Simulation summary

Compound; Space group; Method; Remark; Result
Mn2Fe4AlSn5; Immm; DFT (PBEsol); -; "ΔH_mix relative to MnFe2Sn3 (Cmmm) and MnFe2Al3 (Cmmm) -2.001 meV/atom; Poisson's ratio from the Hill-averaged bulk and shear moduli 0.264; polycrystalline longitudinal sound velocity 5.364 km s⁻¹; polycrystalline transverse sound velocity 3.038 km s⁻¹; Debye temperature derived from elastic moduli 391.5 K"
Mn2Fe4Al3Sn3; Imm2; mBEEF; doubtful: it includes the strain energy of another functional's geometry; ΔH_mix relative to MnFe2Sn3 (Cmmm) and MnFe2Al3 (Cmmm) -5.930 meV/atom